According to HSE06 hybrid DFT, an Al atom (bonded to 5 O at 1.81 to 2.05 Å; 1.8 Å from the defect's centre; 1.7 Å into the amorphous Al2O3 from the interface) at an O vacancy (charge +1; spin moment 1 μB; 0.1 Å into the amorphous Al2O3 from the interface) in a stack of ZrO$_{2}$ on Al$_{2}$O$_{3}$ (both amorphous) (remark: one small model of the interface; atoms move off their sites; the defect has rebonded away from its first site) has a ground-state IAO charge of Al of 1.27 e.